{"compound": "amorphous SiO₂ surface with 4.1 F atoms per nm²", "system": "HfCl4 adsorbed, 1.45 nm² cell", "method": "transition-state theory on ωB97M-V//r2SCAN+rVV10", "remark": "not checked against measurements; one patch of a glass that a learned potential made; the slab has a lower form", "Arrhenius E_des for intact molecular desorption at 250 °C [eV]": 0.55, "decadic logarithm of the molecular desorption rate constant in s⁻¹ at 150 °C": 9.8, "decadic logarithm of the molecular desorption rate constant in s⁻¹ at 250 °C": 11.1, "decadic logarithm of the molecular desorption rate constant in s⁻¹ at 350 °C": 11.9, "decadic logarithm of the molecular desorption rate constant in s⁻¹ at 450 °C": 12.5}